{"formula": "gas-phase reaction RuF3 + H2 → RuHF2 + HF", "xc": "ωB97M(2)//PBE0-D3(BJ)", "remark": "not checked against measurements; oxidative addition wasn't searched", "activation enthalpy at 298 K (one step, from separated reactants) [kJ/mol]": 44.3}
{"formula": "gas-phase reaction TaI5 + SiH4 → TaHI4 + SiH3I", "xc": "CCSD(T)//PBE0-D3(BJ)", "remark": "not checked against measurements", "activation enthalpy at 298 K (one step, from separated reactants) [kJ/mol]": 67.5}
{"formula": "gas-phase reaction Mg(NEtMe)2 → MgH(NEtMe) + MeN=CHMe", "xc": "ωB97M-V//PBE0-D3(BJ)", "remark": "not checked against measurements; the saddle lies below the separated products", "activation enthalpy at 298 K (one step) [kJ/mol]": 118.9, "Gibbs energy of activation at 298 K and 1 bar (one step) [kJ/mol]": 119, "Gibbs energy of activation at 500 K and 1 bar (one step) [kJ/mol]": 118, "Gibbs energy of activation at 700 K and 1 bar (one step) [kJ/mol]": 117}
{"formula": "gas-phase reaction MgEt2 + NH3 → MgEt(NH2) + C2H6", "xc": "r²SCAN-D4//PBE0-D3(BJ)", "remark": "not checked against measurements; the barrier from the reactants' complex may be much higher", "activation enthalpy at 298 K (one step, from separated reactants) [kJ/mol]": -15.8}
{"formula": "gas-phase reaction SiF3(NMe2) → SiHF3 + MeN=CH2", "xc": "PBE0-D3(BJ)", "remark": "not checked against measurements", "activation enthalpy at 298 K (one step) [kJ/mol]": 320.3, "activation entropy at 298 K and 1 bar (one step) [J/(mol K)]": 1}
{"formula": "the gas-phase protolysis WH2Cp2 + HI → WH2CpI + CpH", "xc": "PW6B95-D3(BJ)//ωB97X-D3(BJ)", "remark": "the same calculation in ωB97M-V missed its lab check on activation energies; the saddle lies below the separated products", "activation enthalpy at 298 K (from separated reactants, singlet path) [kJ/mol]": 78.9}
{"formula": "the gas-phase reaction Si(CH3)3(N(CH3)2) + Si(O)(OSiH3)3 → Si(CH2)(CH3)2(N(CH3)2) + Si(OH)(OSiH3)3", "case": "second reactant: a molecular model of a non-bridging oxygen, which is an Si-O radical; surface modeled: silica", "xc": "PW6B95-D3(BJ)//ωB97X-D3(BJ)", "remark": "not checked against measurements", "activation enthalpy at 298 K (from separated reactants, doublet path) [kJ/mol]": -37.7}
{"formula": "gas-phase reaction Si(CH3)3(N(CH3)2) + Si(OH)(CH3)(OSiH3)2 → Si(CH3)(OSiH3)2(OSi(CH3)3) + HN(CH3)2", "case": "second reactant: a molecular model of a silanol beside a methyl; surface modeled: a low-k organosilicate", "xc": "PW6B95-D3(BJ)//ωB97X-D3(BJ)", "remark": "not checked against measurements; part of the path wasn't followed, so the barrier may be higher", "activation enthalpy at 298 K (from separated reactants, singlet path) [kJ/mol]": 23.7}
{"formula": "gas-phase reaction SbH2(NiPr2) → SbH2(NHiPr) + propene", "xc": "ωB97M-V//PBE0-D3(BJ)", "remark": "not checked against measurements", "activation enthalpy at 298 K (one step) [kJ/mol]": 262.2, "Gibbs energy of activation at 298 K and 1 bar (one step) [kJ/mol]": 264, "Gibbs energy of activation at 500 K and 1 bar (one step) [kJ/mol]": 264, "Gibbs energy of activation at 700 K and 1 bar (one step) [kJ/mol]": 265}
{"formula": "gas-phase silylation Ti(N(CH3)2)2Cl2 + SiH4 → Ti(N(CH3)2)2(SiH3)Cl + HCl", "xc": "PW6B95-D3(BJ)//ωB97X-D3(BJ)", "remark": "not checked against measurements", "activation enthalpy at 298 K (from separated reactants, singlet path) [kJ/mol]": 182.2}
{"formula": "the gas-phase ligand exchange SiCl4 + Si2H6 → SiHCl3 + SiH3SiH2Cl", "xc": "CCSD(T)//ωB97X-D3(BJ)", "remark": "not checked against measurements", "activation enthalpy at 298 K (from separated reactants, singlet path) [kJ/mol]": 188.7}
{"formula": "the gas-phase reaction PH2(NEtMe) → PH + HNEtMe", "xc": "PBE0-D3(BJ)", "remark": "not checked against measurements; the products need a change of spin", "activation enthalpy at 298 K (one step) [kJ/mol]": 205.3, "activation entropy at 298 K and 1 bar (one step) [J/(mol K)]": -4}